At the RPBE//rev-vdW-DF2 level, HCOO on CH2CHCH2/Rh(211) at a precoverage of 2.8 CH2CHCH2/nm² (A = 1.07 nm²) (remark: the same calculation in rev-vdW-DF2 missed its lab check on clean surfaces) shows an E_f [H2O(g)/CH4(g)/H2(g) reference] of 2.18 eV and a ΔE_ads relative to the clean surface (positive = weaker adsorption) of 0.75 eV.
According to HSE06, C in place of Si close to the boundary between the SiO2 film and the 4H-SiC(11-20) substrate (2.1 Å into the amorphous SiO2 from interface 2, at a site bonded to 4 O, Fermi level at the VBM of 4H-SiC, against graphite and Si) (remark: one site in one model; not checked against measurements) has an E_form(q = +1) of 6.12 eV and an E_form(q = 0) of 7.19 eV.